Computed values

HSE06 run on GaN, point defect N(i), charge +1, spin 1, about Cs symmetry, nucleus: Ga with 4 N at 1.96 Å, 2.91 Å from the atom with the most spin finished: CQ(⁶⁹Ga) = 2.43 MHz, ηQ = 0.82, Voronoi spin population of the atom = 0.002 electrons, atomic s spin population ρs (PAW sphere) = -0.001 electrons, PAW-sphere p spin population of the atom = -0.001 electrons, Nd↑ − Nd↓ in the atom's PAW sphere = 0.001 electrons
HSE06 run on beta-Ga2O3 (C2/m), nearest-neighbor N(O)–F(O) pair, charge +1, spin 1/2, on the O site with 3 Ga at a mean 1.91 Å and the O site with 3 Ga at a mean 1.87 Å, about C1 symmetry, nucleus: Ga with 1 N at 1.93 Å and 4 O at 1.94 to 2.08 Å, 1.93 Å from the atom with the most spin (remark: the sign means little, as η is near 1) finished: CQ(⁶⁹Ga) = -38.3 MHz, ηQ = 0.90